Computed values

| Compound | Symmetry | Case | Method | Remark | Substitutional energy [eV] |
|---|---|---|---|---|---|
| Hf6InN | R-3 | P substituting for N, 1 in 4 | r2SCAN+SOC | - | 2.38 |
| Sc10Sn3Sb3 | P31m | In substituting for Sb, 1 in 9 | rev-vdW-DF2 | doubtful: it includes the strain energy of another functional's geometry | 1.18 |
| monoclinic Mg₂O₈Zr₃ | C2/m, monoclinic | vanadium dopant on a zirconium site (site 2 of 2), 1 out of 6 | vdW-DF2 | doubtful: it includes the strain energy of another functional's geometry | 3.49 |
| triclinic Al₄BGaP₆ | P1, triclinic | cadmium dopant on an aluminum site (site 2 of 4), 1 out of 8 | r2SCAN+D3(BJ) | doubtful: it includes the strain energy of another functional's geometry | 2.07 |
| monoclinic Bi₂Ge₃S₆ | Cm, monoclinic | arsenic dopant on a sulfur site (site 3 of 6), 1 out of 18 | HSE06 | doubtful: it includes the strain energy of another functional's geometry | 0.19 |
| orthorhombic As₃Ga₂In₂Sb | Fmm2, orthorhombic | germanium dopant on an antimony site, 1 out of 4 | PET-OMat-S+D3(BJ) (machine-learned potential) | - | 0.43 |
| tetragonal In₅PdSc | P4/mmm, tetragonal | hafnium dopant on a scandium site, 1 out of 4 | PBEsol | - | 1.14 |
| B2 RuTi | - | cadmium dopant on a titanium site, 1 out of 16 | r2SCAN+SOC | - | 2.20 |
| orthorhombic AgCu₈Pt₃ | Pmmm, orthorhombic | zinc dopant on a platinum site (next to 12 Cu), 1 out of 12 | PET-OMat-S (machine-learned potential) | - | 0.14 |
| In3Ga4P5As2 | R3m | Zn substituting for Ga (site 3 of 4), 1 in 12 | LDA | doubtful: it includes the strain energy of another functional's geometry | 0.52 |
| cubic perovskite rubidium cadmium trifluoride | - | silver dopant on a cadmium site, 1 out of 7 | r2SCAN | - | 3.65 |
| Ti4N2AsSb | P-6m2 | O substituting for N, 1 in 8 | r2SCAN | - | -1.17 |
| tetragonal AlCa₂Ni₃Si₄ | P-4m2, tetragonal | thallium dopant on an aluminum site, 1 out of 4 | PBEsol | - | 1.70 |
| TiVInC | P-3m1 | Sn substituting for In, 1 in 8 | LDA | doubtful: it includes the strain energy of another functional's geometry | -0.04 |
| CaAs2 | Pnma | Te substituting for As (7-fold site), 1 in 16 | HSE06 | doubtful: it includes the strain energy of another functional's geometry | 0.53 |
| β1-AlCu₃ | - | silicon dopant on a copper site (next to 4 Al and 4 Cu), 1 out of 24 | MACE-MPA-0 (machine-learned potential) | - | 0.86 |
| Mg2ZrFeRh4 | P4/mmm | Sn substituting for Mg (site 1 of 2), 1 in 8 | PET-OMat-S (machine-learned potential) | - | -0.16 |
| orthorhombic S₂Se₆TaW₃ | Pmm2, orthorhombic | chlorine dopant on a selenium site (site 1 of 3), 1 out of 12 | rVV10 | - | 0.10 |
| MnAg3Se4 | I-42m | Fe substituting for Mn, 1 in 4 | MACE-MPA-0 (machine-learned potential) | - | 0.71 |
| cubic C₆Mn₂₃ | Fm-3m, cubic | copper dopant on a manganese site (12-fold site), 1 out of 23 | PBEsol | doubtful | -0.08 |
| monoclinic Ba₃Ga₂Si₄ | C2/m, monoclinic | copper dopant on a gallium site, 1 out of 6 | BEEF-vdW | doubtful: it includes the strain energy of another functional's geometry | -0.18 |
| tetragonal Co₂FeW | P4/mmm, tetragonal | copper dopant on an iron site, 1 out of 8 | r2SCAN | - | 0.25 |
| orthorhombic MgO₂Sn | Pmm2, orthorhombic | antimony dopant on a tin site (site 1 of 2), 1 out of 6 | r2SCAN+rVV10 | doubtful | 1.52 |
| rhombohedral gallium monosulfide (GaS) | R-3m, rhombohedral | iron dopant on a sulfur site, 1 out of 26 | TM | doubtful: it includes the strain energy of another functional's geometry | 4.64 |
| CaMg2Zn9 | C2/m | Hg substituting for Zn (site 2 of 3), 1 in 27 | r2SCAN+SOC | doubtful: it includes the strain energy of another functional's geometry | 0.18 |
| Mo3Se4 | R-3 | C substituting for Se (3-fold site), 1 in 16 | r2SCAN+D3(BJ)-ATM | - | 3.05 |
| triclinic CdS₂Se₄Zn₅ | P1, triclinic | nitrogen dopant on a selenium site (site 2 of 4), 1 out of 8 | r2SCAN | doubtful: it includes the strain energy of another functional's geometry | 3.40 |
| trigonal InPd₃Ti₂ | P-3m1, trigonal | zirconium dopant on a titanium site (next to 3 In, 8 Pd and 3 Ti), 1 out of 12 | HSE06 | - | -0.36 |
| tetragonal Mg₂SiSnSr | I4mm, tetragonal | antimony dopant on a tin site, 1 out of 5 | MACE-MPA-0 (machine-learned potential) | - | -0.30 |
| tetragonal AuGe₂Zr | P4/mmm, tetragonal | palladium dopant on a gold site, 1 out of 8 | r2SCAN | - | -0.81 |
| tetragonal Cd₃Se₄Sn | I-42m, tetragonal | gallium dopant on a tin site, 1 out of 4 | r2SCAN+D3(BJ) | - | -0.27 |
| γ-GaSe | R3m | Mg substituting for Ga (site 1 of 2), 1 in 14 | r2SCAN+D3(BJ) | - | 0.07 |